According to DFT (r2SCAN), Ge substituting for As in In6P4AsSb in P3m1 (1 in 4) (remark: doubtful: the moment doesn't fit the electron count, so bands are partly filled on this k-mesh) has a total magnetic moment per cell of 0.556 μB and a largest single-site spin moment (m$_{max}$) of 0.062 μB.

According to DFT (LDA), an Ag atom occupying a Ga lattice site (site 1 of 3) in gallium telluride Ga$_{7}$Te$_{10}$ in No. 155 (1 in 14) has a total magnetic moment per cell of 0.000 μB and a largest single-site spin moment (m$_{max}$) of 0.000 μB.

At the DFT-PBEsol level, a neutral Ga vacancy (site 3 of 3) in Ga5AlN5As in P3 (36-atom cell) (remark: doubtful: the moment doesn't fit the electron count, so bands are partly filled on this k-mesh) shows a total magnetic moment per cell of 2.851 μB and a largest single-site spin moment (m$_{max}$) of 0.315 μB.

At the DFT (r2SCAN) level, a Rh atom occupying a Ge lattice site in MgAgAs-type PtTiGe (1 in 8) (remark: doubtful) shows a total magnetic moment per cell of 1 μB and a largest single-site spin moment (m$_{max}$) of 0.603 μB.

According to DFT-PBEsol, a S atom occupying a Fe lattice site in lithium lanthanum iron oxide LiLa$_{2}$FeO$_{6}$ in No. 148 (1 in 4) (remark: not the ground state) has a total magnetic moment per cell of 8 μB and a largest single-site spin moment (m$_{max}$) of 2.033 μB.

At the AM05 level, a Bi atom occupying a Co lattice site (site 1 of 2) in tavorite-type CoLiSO$_{4}$F (1 in 4) shows a total magnetic moment per cell of 8 μB and a largest single-site spin moment (m$_{max}$) of 2.436 μB.

At the DFT-PBEsol level, Fe substituting for Mn in Mg3MnO4 in Cmmm (1 in 8) shows a total magnetic moment per cell of 1 μB and a largest single-site spin moment (m$_{max}$) of 4.212 μB.

At the DFT (LDA) level, a Si atom occupying a N lattice site (site 4 of 5) in RbCN$_{5}$O$_{2}$ in No. 1 (1 in 20) shows a total magnetic moment per cell of 1 μB and a largest single-site spin moment (m$_{max}$) of 0.570 μB.

According to r²SCAN+D3(BJ)-ATM, Au substituting for Mg in MgAg2GeO4 in I-4 (1 in 4) has a total magnetic moment per cell of 0.999 μB and a largest single-site spin moment (m$_{max}$) of 0.198 μB.

At the r²SCAN+rVV10 level, Zn substituting for Cu in Cs4Cu2SbBi in Amm2 (1 in 8) shows a total magnetic moment per cell of 0.995 μB and a largest single-site spin moment (m$_{max}$) of 0.089 μB.

At the rMS-RPBEl level, Mo substituting for As (6-fold site) in α-As2Te3 in C2/m (8.33% Mo) shows a total magnetic moment per cell of 3.001 μB and a largest single-site spin moment (m$_{max}$) of 2.176 μB.

According to hybrid DFT (HSE06), a neutral Si vacancy (next to 3 Ge and 1 Si) in Ge$_{3}$Si$_{5}$ in No. 121 (64-atom cell) (remark: doubtful) has a total magnetic moment per cell of 2 μB.

At the mBJ level, Pt substituting for Ag in chalcopyrite AgGaS2 in I-42d (12.5% Pt) shows a total magnetic moment per cell of 1 μB and a largest single-site spin moment (m$_{max}$) of 0.585 μB.

At the DFT-PBEsol level, a neutral Fr interstitial in francium yttrium fluoride FrY$_{2}$F$_{7}$ in No. 65 (30-atom cell) shows a total magnetic moment per cell of 0.926 μB and a largest single-site spin moment (m$_{max}$) of 0.082 μB.

According to WC, Au substituting for Be (site 1 of 2) in MgBe2Te3 in Cc (1 in 12) (remark: doubtful: the moment doesn't fit the electron count, so bands are partly filled on this k-mesh) has a total magnetic moment per cell of 0.648 μB and a largest single-site spin moment (m$_{max}$) of 0.098 μB.

According to hybrid DFT (HSE06), a neutral Pt vacancy (site 5 of 5) in NbMnPt14 in P4/mmm (32-atom cell) (remark: doubtful) has a total magnetic moment per cell of 11.77 μB.